formula, functional, remark, rate per path of descending the step by a hop (25 °C) [s⁻¹], rate per path of descending the step by a hop (100 °C) [s⁻¹], rate per path of descending the step by a hop (250 °C) [s⁻¹], rate per path of descending the step by a hop (400 °C) [s⁻¹]
"single zirconium adatom at the B-type step edge, with its triangular microfacet, on iridium (111)", transition-state theory on r2SCAN+rVV10, this method missed its lab check on barriers; the program warned about an electronic state, 0.032, 19, 29000, 1.7e+06